CsKCd2P2 (cesium potassium cadmium phosphide) (space group P-3m1) by r2SCAN → hole mass (harmonic mean over directions) 0.139 m_e
Cd5HgS3Se3 (space group Cm) by PBEsol → hole mass (harmonic mean over directions) 0.168 m_e
Cu4Mo3WO14 (space group P1) by r2SCAN → hole mass (harmonic mean over directions) 2.020 m_e, energy of mixing from Cu2Mo2O7 and Cu2W2O7 in the P-1 structure -2.502 meV/atom
Sr2AsCl (space group R-3m) by LDA → hole mass (harmonic mean over directions) 0.516 m_e, shear modulus (Hill average) 22.29 GPa, Young's modulus (Hill average) 55.65 GPa, elastic constant C11 73.59 GPa, elastic constant C12 23.03 GPa
Ca3Bi3As2PSeS2 (space group P1) by r2SCAN → hole mass (harmonic mean over directions) 0.455 m_e, shear modulus (Hill average) 33.77 GPa, Young's modulus (Hill average) 83.63 GPa, energy of mixing from Ca3Bi3As2PS3 and Ca3Bi3As2PSe3 in the Cm structure 2.106 meV/atom, Poisson's ratio (Hill average) 0.238, longitudinal speed of sound in a polycrystal 4.153 km/s
Zn4Se3Te (space group I-42m) by PBEsol+D3(BJ)+U → hole mass (harmonic mean over directions) 0.254 m_e
strontium zinc oxide (space group Cmcm) by WC → hole mass (harmonic mean over directions) 1.011 m_e, highest zone-centre vibration of the computed cell 667.6 cm⁻¹
Ba4SnS5 (space group I4/m) by TASK (remark: doubtful) → hole mass (harmonic mean over directions) 0.615 m_e